First-principles data

Compound; Functional; Remark; Result
orthorhombic Ni2Si (101)/trigonal CaMg2N2 (10-11) interface; r²SCAN+rVV10; this method failed a lab check: work of separation; work of separation 1.78 J m-2
tetragonal ZnSnSb2 (110)/orthorhombic CaB2O4 (101) interface; r²SCAN+rVV10; -; "work of separation 0.60 J m-2; smallest cross-interface atomic separation 2.00 angstrom; dipole-induced potential shift at the interface 0.45 eV"